DFT results

Q: What does MACE-MPA-0 (machine-learned potential) give for YLaBa8N10 (space group #75)?
A: The bulk modulus B0 is 43 GPa.

Task: estimate the SevenNet-l3i5+D3(BJ) (machine-learned potential) result for ordered Mg0.5Cd0.5BeTe2 (space group #156).
Answer: bulk modulus B0 40 GPa

Q: What does GGA-PBEsol give for InHgCuTe3 (space group #8)?
A: The bulk modulus B0 is 47 GPa.

Task: estimate the r²SCAN result for Cd2Ag3SbO6 (space group #12) (on the lattice of Ag3Cd2BiO6).
Answer: bulk modulus B0 90 GPa

Task: estimate the r²SCAN result for HfAu2Cs2Se4 (space group #21) (on the lattice of Cs2Ag2HfSe4).
Answer: bulk modulus B0 23 GPa

Task: estimate the HSE result for Ru2NiPdSi2 (space group P4/mmm).
Answer: bulk modulus B0 211 GPa

Task: estimate the SG4 result for InPd5Zr (space group #123).
Answer: bulk modulus B0 152 GPa

Task: estimate the r²SCAN result for AlLa4SbSe2 (space group #10).
Answer: bulk modulus B0 57 GPa

Task: estimate the r²SCAN result for InLuSr2Te4 (space group #10).
Answer: bulk modulus B0 36 GPa

Task: estimate the PET-MAD-S 1.6 (machine-learned potential) result for Mg4Li3Ge (space group R-3m).
Answer: bulk modulus B0 33 GPa

Q: What does optPBE-vdW give for AlWZr2 (space group #123) (on the lattice of Ti2WAl)?
A: The bulk modulus B0 is 233 GPa.

Q: What does SevenNet-0 (machine-learned potential) give for Al12NbHf3 (space group #229)?
A: The bulk modulus B0 is 109 GPa.

Task: estimate the PET-OMat-S (machine-learned potential) result for NiCu3Al3 (space group R3m).
Answer: bulk modulus B0 120 GPa

Task: estimate the EAM (force field) result for Ni4Co3W (space group #139).
Answer: bulk modulus B0 192 GPa

Task: estimate the r2SCAN+D3(BJ) result for ordered AlTe0.5Se0.25S0.25 (space group #160).
Answer: bulk modulus B0 28 GPa

Task: estimate the MACE-MPA-0 (machine-learned potential) result for FeCuBa2O3S (space group #129).
Answer: bulk modulus B0 84 GPa